Hf2Zr3Sb4 (P63/mcm); DFT-r2SCAN; mass density: 9.37 g/cc; E_coh per atom: 5.12 eV atom⁻¹; density of states at the Fermi energy: 0.64 per eV per atom